Simulation summary

| Formula | Space group | System | Functional | Heat of solution of scandium on the molybdenum sublattice [eV] | ΔH<sub>sol</sub>(Sc on Mo site) at saturation [eV] | ΔV per Sc-for-Mo substitution [Å³] |
|---|---|---|---|---|---|---|
| Mo | Im-3m | dilute Sc solute | r2SCAN | -0.14 | -0.14 | 2.7 |